First-principles data

Ta3AsP6O24 in R3; r²SCAN (remark: without LO-TO splitting); highest-frequency Γ mode without LO–TO splitting 1259 cm^-1